DFT results

compound & symmetry & functional & result \\
\hline
Zr-Pt-Al compound ZrPtAl & Pnma & r2SCAN & density 9.79 g/cm³; energy above competing phases 9 meV/atom; cohesive energy 6.12 eV/atom; states at Fermi level 0.50 per eV per atom \\
LiH5TeO6 & P1 & PBE & density 3.17 g/cm³; energy above competing phases 38 meV/atom; cohesive energy 3.73 eV/atom \\
ordered K$_{1.5}$Na$_{1.5}$As & Pn-3m & r2SCAN & density 2.60 g/cm³; energy above competing phases 55 meV/atom; cohesive energy 1.91 eV/atom \\
scandium ruthenium boride Sc$_2$Ru$_5$B$_4$ & Pbam & r2SCAN & density 8.36 g/cm³; energy above competing phases -120 meV/atom; cohesive energy 6.53 eV/atom; states at Fermi level 0.25 per eV per atom \\